Simulation summary

GGA-PBE run on PdNi3Ge2Si2 [Pm] (remark: doubtful: it includes the strain energy of another functional's geometry) finished: E_form = -0.4 eV per atom